* YAl2N3 (space group Immm), on the lattice of YSc2N3: GGA-PBEsol calculated energy band gap 1.09 eV